Simulation summary

Compound	System	Theory	Remark	Bader partial charge on the reacting Cu atom in the transition-state structure [e]	Bader partial charge on the reacting O atom in the transition-state structure [e]	Bader partial charge on the reacting Hf atom in the transition-state structure [e]	Bader partial charge on the reacting C atom in the transition-state structure [e]
bare (111) face of copper	reaction [C2H5O]* + Hf(MeCp)2Me(OMe) → Me* + [C2H5O]Hf(MeCp)2(OMe) (Hf(MeCp)2Me(OMe) = methoxo(methyl)bis(methylcyclopentadienyl)hafnium) at a full inhibitor layer of ethanol (bound by EtOH → C2H5O* + ½ H2; 4.7 per nm²), less one molecule per cell,, 1.48 nm² surface unit cell	r2SCAN+rVV10	an unconfirmed saddle	0.11	-1.17	2.34	-0.44